Simulation summary

Li3O4Sb in P-43m was studied in MACE-MPA-0+D3(BJ) (machine-learned potential) (remark: without LO-TO splitting), where its highest-frequency Γ mode without LO–TO splitting equals 766 cm⁻¹.

cubic O3W (-3% uniaxial strain along [110]) was studied in PBE, where its lowest optical phonon frequency at Γ (imaginary shown as negative) equals -316.0 cm⁻¹.

BInN2 in P-6m2 was studied in optB88-vdW (remark: without LO-TO splitting), where its highest-frequency Γ mode without LO–TO splitting equals 885 cm⁻¹.

Within PBEsol, NbO4Sc in P-4m2 is found to have an a of 3.480 Å, a unit cell dimension c of 5.155 Å, a density ρ of 5.369 g/cc and a mean nearest-neighbour (NN) spacing of 2.003 Å.

Within r2SCAN, Ag2CrNiO4 in C2/c is found to have a net magnetic moment μ of 0.5 μ_B/atom.

Within PBEsol, Au10BaSr in P6/mmm is found to have a density ρ of 14.45 g/cc.

Within MACE-MPA-0 (machine-learned potential), Na4O4Pt in I4/m is found to have a VRH shear modulus G of 17.16 GPa, a Young's modulus E in the Hill approximation of 44.79 GPa, an elastic constant C11 of 49.17 GPa, an elastic constant C12 of 17.90 GPa, an elastic constant C13 of 35.48 GPa and an elastic constant C33 of 111.6 GPa.

Within MACE-MPA-0+D3(BJ) (machine-learned potential), PbSrHf2O6 in Pmm2 is found to have an E_form of -3.2 eV/atom.

Within LDA, Cl5Li2Lu in I4/m (-0.75% uniaxial strain along [110]) (remark: doubtful) is found to have an electron band mass of 1.08 mₑ.

Cd3Hg3S4Se2 in Cm was studied in Stillinger-Weber (force field) (remark: without LO-TO splitting), where its highest-frequency Γ mode without LO–TO splitting equals 363 cm⁻¹.

Within r2SCAN, NbO6Pb2Y in P4/mmm (on the lattice of ScPb2NbO6) (remark: doubtful) is found to have a hole eff. mass (directional harmonic avg.) of 0.670 mₑ.

Within rVV10, cubic CZr is found to have a calculated band gap Eg of 0.0 eV.